DFT results

Task: estimate the r2SCAN+rVV10 result for SrZnSe2 [I-42d].
Answer: enthalpy of formation -1.5 eV/atom

Q: What does HSE06 hybrid DFT give for sulvanite-type copper vanadium telluride?
A: The computed minimum direct band gap is 1.35 eV.

Q: What does RPBE give for the (0001) surface of Eu2In3Al [P3m1] (remark: on the Eu side of (0001), next to Al, Eu and In)?
A: The RPBE energy of N2 fragments coadsorbed on neighboring sites is 1.14 eV.

Task: estimate the r2SCAN meta-GGA result for ThRh3Zn2 [P-3m1].
Answer: magnetization M 0.0 μB/atom

Q: What does r2SCAN meta-GGA give for the PuNi3-type YIr3(11-26) surface?
A: The WF is 4.3 eV.

Q: What does r2SCAN meta-GGA give for interstitial P in Sr2Pt4Si2As [I-4m2]?
A: The Eb of one added P atom is 0.09 eV, the excess volume of the cell with one added P atom over the pristine cell is 25.6 Å^3 and the P-induced change in net cell magnetic moment (one atom added) is 0.00 Bohr magnetons.

Q: What does r2SCAN meta-GGA give for FeSiB [Cmcm]?
A: The crystal density is 5.26 g/cm³, the E_compound − E_competing phases is 291 meV per atom, the cohesive energy (E_coh) is 5.11 eV/atom and the density of states at the Fermi level is 0.33 per eV per atom.

Task: estimate the r2SCAN+rVV10 result for the (105) surface of La5As4Se [Immm].
Answer: E_surf 0.8 J/m2

Q: What does r2SCAN+rVV10 give for the (211) surface of Cu2SeBr [I-42d]?
A: The E_surf is 0.5 J/m2.

Q: What does r2SCAN meta-GGA give for the Ta2CN(110) surface [P4/mmm]?
A: The WF is 3.5 eV.

Q: What does r2SCAN+U give for BeNi7Sn8(BO3)16 [R-3]?
A: The enthalpy of formation is -2.2 eV/atom.

Q: What does r2SCAN+rVV10 give for the ordered AgGaTe1.5S0.5(11-1) surface [C2]?
A: The E_surf is 0.4 J/m2.

Task: estimate the r2SCAN+U result for Rb2VO3 [Cmcm].
Answer: enthalpy of formation -2.3 eV/atom

Q: What does r2SCAN+rVV10 give for Nb2MoO8 [P1]?
A: The crystal density is 4.43 g/cm³, the E_compound − E_competing phases is 23 meV per atom and the cohesive energy (E_coh) is 6.45 eV/atom.

Task: estimate the r2SCAN meta-GGA result for SrHf4N6 [Cmcm].
Answer: crystal density 10.25 g/cm³, E_compound − E_competing phases -39 meV per atom and cohesive energy (E_coh) 6.95 eV/atom

Task: estimate the the study of a defect (r2SCAN+rVV10, along one configuration coordinate) result for germanium at the sulfur position in molybdenum sulfoselenide [P-3m1].
Answer: defect emission linewidth (FWHM) at T = 300 K 0.14 eV

Q: What does r2SCAN+rVV10 give for the Tl6SnBr8(01-15) surface [R-3]?
A: The E_surf is 0.2 J/m2.

Task: estimate the r2SCAN+rVV10 result for Ba4BiS2 [Cmcm].
Answer: average volume per atom 39 Å³ per atom

Q: What does r2SCAN meta-GGA give for the CaMgF4(210) surface [P21/c]?
A: The E_surf is 0.6 J/m2.

Task: estimate the r2SCAN meta-GGA result for the Ba17HgCr12S36(10-1) surface [P1] (remark: may be polar).
Answer: E_surf 0.6 J/m2

Task: estimate the r2SCAN meta-GGA result for the MoCr2C(001) surface [Cmcm] (spin-paired calculation).
Answer: E_surf 3.5 J/m2

Task: estimate the r2SCAN+rVV10, against HSE06's band edges result for a manganese interstitial defect in tungsten(IV) selenide [P63/mmc] (remark: relaxed again to a volume 9% larger than its try's).
Answer: donor CTL below the CB minimum 0.42 eV, defect acceptor level above the valence band edge 1.40 eV and ionization energy of the deepest defect level, measured from the nearer band edge 0.42 eV

Task: estimate the r2SCAN meta-GGA result for ilmenite-type magnesium metastannate [R-3].
Answer: energy of the self-trapped hole level above the valence band maximum 1.81 eV, hole self-trapping energy 0.67 eV and depth of the self-trapped hole level on O 1.81 eV

Q: What does r2SCAN+rVV10 give for Co2Ni5 [C2/c]?
A: The enthalpy of formation is 0.0 eV/atom.

Task: estimate the HSE06+D3 result for MgAl2Se2S2 [R-3m].
Answer: average volume per atom 21 Å³ per atom

Task: estimate the r2SCAN meta-GGA result for HfWO4 [Cmmm].
Answer: enthalpy of formation -2.8 eV/atom

Task: estimate the r2SCAN meta-GGA result for Cu2BeGeTe4 [I-42m].
Answer: average volume per atom 26 Å³ per atom

Task: estimate the HSE06 hybrid DFT result for NaSnO(AsO4) [C2/c].
Answer: computed minimum direct band gap 4.20 eV, crystal density 4.79 g/cm³ and E_compound − E_competing phases -16 meV per atom

Q: What does r2SCANh give for Y2TlTe [Cmcm]?
A: The average volume per atom is 29 Å³ per atom.

Task: estimate the r2SCAN+U result for the beryllium chromite(100) surface [Pnma].
Answer: E_surf 2.1 J/m2

Q: What does r2SCAN meta-GGA give for Sr2FeO3 [Immm]?
A: The enthalpy of formation is -2.5 eV/atom.

Task: estimate the r2SCAN meta-GGA result for the YTa2N4(130) surface [Cmcm].
Answer: WF 2.4 eV